OH-terminated amorphous SiO2 (4.1 OH nm⁻²), N atom (in C5H9N2, which has no bond to the surface; bonded to 3 C; one of 2 alike) of reacted 1,3-dimethylimidazol-2-ylidene (turned into C5H9N2 (with H from the slab, with no bond to the surface)), adsorption density 0.69 nm⁻²
functional: HSE06 ΔSCF on r²SCAN+rVV10 geometries
remark: not checked against measurements; one small patch, and a learned potential made the glass; the surface is metastable, as it has a lower form; other products may be lower
core-level N 1s binding-energy shift (relative to N bonded to 3 C in gaseous IMe): 1.89 eV